First-principles data

formula; symmetry; case; functional; mean outward relaxation of the nearest neighbours around the defect [angstrom]; max. displacement of host atoms [angstrom]
Ti2PdNiSi4; Pm; neutral Ti vacancy (VTi) (11-fold site), 32-site supercell; PBEsol; -0.097; 0.383